Simulation summary

With PBEsol, we obtain for TiMoN2 in P63/mmc a resistivity at 300 K of 71 μΩ cm.